DFT results

Formula, Space group, System, Method, Largest spin moment on one atom [μB]
HfTi2VO8, Cm, -, TPSS, 0.948
InCo, Pm-3m, "(110) surface, 13.0 Å film", DFT-PBEsol, 0.121